Calculated properties

optB86b-vdW gives rhombohedral Ca2Hf2N3 (R-3m) a volume of 15.1 Å³ per atom.
r²SCAN+U predicts that triclinic CaCo6O12 (P-1) has a volume of 11.8 Å³ per atom.
r²SCAN+U gives triclinic Bi8Cr3Fe5O24 (P1) a volume of 12.2 Å³ per atom.
r²SCAN+rVV10 predicts that orthorhombic BHN (Cmcm) has a volume of 8.8 Å³ per atom.